compound	symmetry	case	theory	remark	result
W3MoS6Se2	P-6m2, no. 187	-	rVV10	-	theoretical E_gap (HOMO-LUMO) 0.049 eV
Ti2Sn3S4Se6	Cm, no. 8	free-standing 2D crystal, 1 layer	rev-vdW-DF2	doubtful	CBM depth below vacuum 5.61 eV
La3Ni8Au	Cm, no. 8	neutral lanthanum-site vacancy (V_La) (next to 4 La and 12 Ni), 36-atom cell	r2SCAN+SOC	-	density of electronic states g(E) within roughly 0.4 eV on either side of the Fermi level 0.800 states/eV per atom
La2Pd6P(0001) slab	R-3m, no. 166	11.3 Å film	rev-vdW-DF2	-	theoretical band-gap energy 0.00 eV
YNiSn	P-62m	-	PET-OMat-S (machine-learned potential)	without LO-TO splitting	highest phonon wavenumber at q = 0 (without LO–TO splitting) 202 1/cm
Ti3Ir(110) slab	Fm-3m, no. 225	8.8 Å film	rMS-RPBEl	-	work function φ 4.11 eV
Zr2PdAl2(100) slab	P4/mbm, no. 127	9.7 Å film	DFT-r2SCAN	-	theoretical band-gap energy 0.00 eV
CaMgNiGe2	I-4m2, no. 119	scandium at the calcium position (Sc_Ca), 1 in 5	r2SCAN+SOC	-	density of electronic states g(E) within roughly 0.4 eV on either side of the Fermi level 0.374 states/eV per atom
CaAu3Zn3	-	(0001) film, about 10 Å thick (on the ordered crystal's own axes)	DFT-HSE06	-	theoretical band-gap energy 0.00 eV
AgInGa4Te8	C2, no. 5	cadmium at the gallium position (Cd_Ga) (site 2 of 3), 12.5% Cd	DFT-HSE06	doubtful: a hybrid seldom loses a moment, so this one has probably kept a false state from its start	theoretical maximum gap around the Fermi energy 0.675 eV; theoretical E_gap (HOMO-LUMO) 0.000 eV; net μ_spin per cell 0.000 μ_B; highest spin moment of any atom 0.000 μ_B
ordered LaP0.2As0.8(010) slab	Immm, no. 71	12.2 Å film	rev-vdW-DF2	doubtful: it includes the strain energy of another functional's geometry	surface energy σ 0.76 J/m2
Cu5Si2S7	C2, no. 5	neutral sulfur interstitial (S_i), 28-atom cell	DFT-r2SCAN	-	density of electronic states g(E) within roughly 0.4 eV on either side of the Fermi level 0.379 states/eV per atom